DFT results

r2SCAN on r2SCAN+rVV10 geometries predicts that a surface F atom (bonded to Al, and to Al of the adsorbate; 0.4 Å above the adsorbate-free surface's top heavy atom) beside intact adsorbed AlEt3 on F/a-Al$_2$O$_3$ at 7.2 F atoms nm⁻² (0.90 nm⁻² coverage) (remark: one small patch, and a learned potential made the glass; the surface is metastable, as it has a lower form; partly dissociated, with a bond stretched by over 18%; a bond of the surface opens) has a Bader charge of F (ground state) of -0.89 e and a Bader charge of F (with the core hole, counting its charge) of -0.07 e.